First-principles data

Ni$_{7}$PdSi$_{8}$ [P$\bar{1}$], N interstitial
functional: DFT (r2SCAN)
binding energy (BE) of one additional N atom: -1.42 eV
volume change on inserting one N atom: 8.8 Å^3
change in total magnetization of the cell upon insertion of one N atom: 0.00 Bohr magnetons